L10 CoNi, Fe incorporated on the Ni sublattice, doped with 25% iron / DFT (LDA) / DOS within ~0.4 eV of EF 1.099 states/eV per atom / spin polarization ratio near the Fermi energy -54.73 % / total magnetic moment per cell 10.85 μ_B / largest single-site spin moment (m_max) 2.421 μ_B
C1 Ga2 O1 in R3m / DFT (r2SCAN) / DOS within ~0.2 eV of EF 0.108 states/eV per atom